Computed values

We ran r2SCAN on the (001) surface of SiSn (space group Fmmm) (5.5 Å film, hydrogen-capped) and found that its slab thickness between the outermost non-H nuclei is 3.671 angstrom and its closest contact distance among atoms other than hydrogen is 2.428 angstrom.